Simulation summary

Compound; Space group; Theory; Result
ordered W₀.₃₇₅Mo₀.₆₂₅; Pmm2; r²SCAN; "bare intraband plasma frequency ħω_p 7.75 eV; minimum unscreened plasma energy over polarizations 7.69 eV; energy of the lowest plasmon mode 10.96 eV; absorptance averaged over the solar spectrum in the opaque limit 35 %; fraction of daylight transmitted by a 10-nm-thick film 15 %; width of the hyperbolic frequency range 0.00 eV"
SrNi2Si2; Cmcm; r²SCAN; "bare intraband plasma frequency ħω_p 3.81 eV; minimum unscreened plasma energy over polarizations 3.60 eV; energy of the lowest plasmon mode 14.47 eV; −Re(ε)/Im(ε) at a wavelength of 633 nm 0.13; absorptance averaged over the solar spectrum in the opaque limit 49 %; fraction of daylight transmitted by a 10-nm-thick film 34 %"
Fe3GaAl; R-3m; r²SCAN; "bare intraband plasma frequency ħω_p 3.86 eV; minimum unscreened plasma energy over polarizations 3.31 eV; energy of the lowest plasmon mode 16.54 eV; −Re(ε)/Im(ε) at a wavelength of 633 nm 0.16; absorptance averaged over the solar spectrum in the opaque limit 40 %; fraction of daylight transmitted by a 10-nm-thick film 22 %"
YIrCu; Imma; r²SCAN; "bare intraband plasma frequency ħω_p 3.80 eV; minimum unscreened plasma energy over polarizations 3.62 eV; energy of the lowest plasmon mode 13.36 eV; −Re(ε)/Im(ε) at a wavelength of 633 nm 0.03; absorptance averaged over the solar spectrum in the opaque limit 40 %; fraction of daylight transmitted by a 10-nm-thick film 19 %"
In10GaSn4; I4/m; r²SCAN; "bare intraband plasma frequency ħω_p 5.27 eV; minimum unscreened plasma energy over polarizations 5.06 eV; energy of the lowest plasmon mode 11.65 eV; −Re(ε)/Im(ε) at a wavelength of 633 nm 0.71; absorptance averaged over the solar spectrum in the opaque limit 24 %; fraction of daylight transmitted by a 10-nm-thick film 17 %"
AlB2-type DyGa₂; -; r²SCAN; "bare intraband plasma frequency ħω_p 4.89 eV; minimum unscreened plasma energy over polarizations 4.32 eV; energy of the lowest plasmon mode 14.25 eV; absorptance averaged over the solar spectrum in the opaque limit 50 %; fraction of daylight transmitted by a 10-nm-thick film 28 %; width of the hyperbolic frequency range 0.00 eV"
Ru₃Rh; Pmm2; r²SCAN; "bare intraband plasma frequency ħω_p 7.62 eV; minimum unscreened plasma energy over polarizations 7.48 eV; energy of the lowest plasmon mode 10.33 eV; −Re(ε)/Im(ε) at a wavelength of 633 nm 0.06; absorptance averaged over the solar spectrum in the opaque limit 26 %; fraction of daylight transmitted by a 10-nm-thick film 6 %"
La₆CuGa₅; Cmmm; r²SCAN; "bare intraband plasma frequency ħω_p 2.58 eV; minimum unscreened plasma energy over polarizations 2.46 eV; energy of the lowest plasmon mode 12.33 eV; −Re(ε)/Im(ε) at a wavelength of 633 nm 0.12; absorptance averaged over the solar spectrum in the opaque limit 39 %; fraction of daylight transmitted by a 10-nm-thick film 19 %"
RbCuScSe₃; P2₁/m; r²SCAN+rVV10; "bare intraband plasma frequency ħω_p 1.95 eV; minimum unscreened plasma energy over polarizations 0.20 eV; energy of the lowest plasmon mode 14.15 eV; absorptance averaged over the solar spectrum in the opaque limit 74 %; fraction of daylight transmitted by a 10-nm-thick film 78 %; width of the hyperbolic frequency range 0.82 eV"
La3Pd4Si2; C2/m; r²SCAN; "bare intraband plasma frequency ħω_p 2.95 eV; minimum unscreened plasma energy over polarizations 2.19 eV; energy of the lowest plasmon mode 12.01 eV; −Re(ε)/Im(ε) at a wavelength of 633 nm 0.03; absorptance averaged over the solar spectrum in the opaque limit 47 %; fraction of daylight transmitted by a 10-nm-thick film 35 %"
Ca₃Pd; Pnma; r²SCAN; "bare intraband plasma frequency ħω_p 2.72 eV; minimum unscreened plasma energy over polarizations 2.40 eV; energy of the lowest plasmon mode 9.33 eV; −Re(ε)/Im(ε) at a wavelength of 633 nm 1.3; absorptance averaged over the solar spectrum in the opaque limit 32 %; fraction of daylight transmitted by a 10-nm-thick film 55 %"
CuZnSe2; R3m; r²SCAN; "bare intraband plasma frequency ħω_p 3.63 eV; minimum unscreened plasma energy over polarizations 3.20 eV; energy of the lowest plasmon mode 1.94 eV; optical transparency window width ΔE above the plasmon 1.57 eV; absorptance averaged over the solar spectrum in the opaque limit 52 %; fraction of daylight transmitted by a 10-nm-thick film 92 %"
Zr₃Pt₂AuAl₃; P6̄2m; r²SCAN; "bare intraband plasma frequency ħω_p 2.76 eV; minimum unscreened plasma energy over polarizations 2.02 eV; energy of the lowest plasmon mode 16.44 eV; absorptance averaged over the solar spectrum in the opaque limit 43 %; fraction of daylight transmitted by a 10-nm-thick film 18 %; width of the hyperbolic frequency range 0.00 eV"
Cu4ZnIn; F-43m; r²SCAN; "bare intraband plasma frequency ħω_p 7.76 eV; energy of the lowest plasmon mode 12.00 eV; −Re(ε)/Im(ε) at a wavelength of 633 nm 0.83; absorptance averaged over the solar spectrum in the opaque limit 25 %; fraction of daylight transmitted by a 10-nm-thick film 24 %; ⟨ε_2^inter⟩ (800–2500 nm) 19"
IrPd₅Al₆; Immm; r²SCAN; "bare intraband plasma frequency ħω_p 5.90 eV; minimum unscreened plasma energy over polarizations 5.49 eV; energy of the lowest plasmon mode 19.15 eV; −Re(ε)/Im(ε) at a wavelength of 633 nm 1.9; absorptance averaged over the solar spectrum in the opaque limit 29 %; fraction of daylight transmitted by a 10-nm-thick film 62 %"
MoAgZn2; P4/mmm; r²SCAN; "bare intraband plasma frequency ħω_p 5.94 eV; minimum unscreened plasma energy over polarizations 5.33 eV; energy of the lowest plasmon mode 14.72 eV; absorptance averaged over the solar spectrum in the opaque limit 39 %; fraction of daylight transmitted by a 10-nm-thick film 19 %; width of the hyperbolic frequency range 0.00 eV"
BaAuGa₃; Cmcm; r²SCAN; "bare intraband plasma frequency ħω_p 4.94 eV; minimum unscreened plasma energy over polarizations 4.36 eV; energy of the lowest plasmon mode 11.62 eV; −Re(ε)/Im(ε) at a wavelength of 633 nm 0.32; absorptance averaged over the solar spectrum in the opaque limit 39 %; fraction of daylight transmitted by a 10-nm-thick film 29 %"
Sr4Nb3MoO12; Im-3m; r²SCAN+U; "bare intraband plasma frequency ħω_p 2.42 eV; energy of the lowest plasmon mode 1.38 eV; optical transparency window width ΔE above the plasmon 0.00 eV; absorptance averaged over the solar spectrum in the opaque limit 73 %; fraction of daylight transmitted by a 10-nm-thick film 71 %; ⟨ε_2^inter⟩ (800–2500 nm) 5.3"
Y₃Au₂Al₄; C2/m; r²SCAN; "bare intraband plasma frequency ħω_p 3.05 eV; minimum unscreened plasma energy over polarizations 2.60 eV; energy of the lowest plasmon mode 13.18 eV; −Re(ε)/Im(ε) at a wavelength of 633 nm 0.27; absorptance averaged over the solar spectrum in the opaque limit 43 %; fraction of daylight transmitted by a 10-nm-thick film 33 %"
Y₂AuSi₂; P4/mbm; r²SCAN; "bare intraband plasma frequency ħω_p 3.49 eV; minimum unscreened plasma energy over polarizations 3.25 eV; energy of the lowest plasmon mode 14.91 eV; absorptance averaged over the solar spectrum in the opaque limit 50 %; fraction of daylight transmitted by a 10-nm-thick film 23 %; width of the hyperbolic frequency range 0.00 eV"
Pt₅Au₃; Cmmm; r²SCAN; "bare intraband plasma frequency ħω_p 5.74 eV; minimum unscreened plasma energy over polarizations 5.59 eV; −Re(ε)/Im(ε) at a wavelength of 633 nm 0.78; absorptance averaged over the solar spectrum in the opaque limit 26 %; fraction of daylight transmitted by a 10-nm-thick film 23 %; width of the hyperbolic frequency range 0.00 eV"
MgTiAgAu; F4̄3m; r²SCAN; "bare intraband plasma frequency ħω_p 3.53 eV; energy of the lowest plasmon mode 11.19 eV; −Re(ε)/Im(ε) at a wavelength of 633 nm 0.04; absorptance averaged over the solar spectrum in the opaque limit 45 %; fraction of daylight transmitted by a 10-nm-thick film 33 %; ⟨ε_2^inter⟩ (800–2500 nm) 38"
BaAu₂GaSn; P4/nmm; r²SCAN; "bare intraband plasma frequency ħω_p 4.67 eV; minimum unscreened plasma energy over polarizations 4.02 eV; energy of the lowest plasmon mode 10.86 eV; −Re(ε)/Im(ε) at a wavelength of 633 nm 0.35; absorptance averaged over the solar spectrum in the opaque limit 39 %; fraction of daylight transmitted by a 10-nm-thick film 28 %"
Y₃NiSn₇; Amm2; r²SCAN; "bare intraband plasma frequency ħω_p 3.43 eV; minimum unscreened plasma energy over polarizations 2.67 eV; energy of the lowest plasmon mode 13.91 eV; −Re(ε)/Im(ε) at a wavelength of 633 nm 0.24; absorptance averaged over the solar spectrum in the opaque limit 35 %; fraction of daylight transmitted by a 10-nm-thick film 19 %"